DFT results

* Mg5Si in P-62m, hexagonal: HSE06 hybrid DFT average volume per atom 20.9 Å3/atom
* Zr3GaN in Cmcm, orthorhombic: r²SCAN+D3(BJ)-ATM average volume per atom 17.0 Å3/atom